First-principles data

Q: What does DD-PBE0 on HSE06 geometries give for the C–Nb complex (CO–NbZr) in baddeleyite (ZrO2) (charge -2, spin 1/2, on the O site with 4 Zr at a mean 2.21 Å, about C1 symmetry, nucleus: Zr with 7 O at 2.06 to 2.27 Å, 3.46 Å from the atom with the most spin) (remark: hardly checked against measurements for such a metal; the isotropic part is numerically unsure by about 3 MHz; the isotropic part lacks core polarization)?
A: The isotropic ⁹¹Zr HFCC is -5.79 MHz.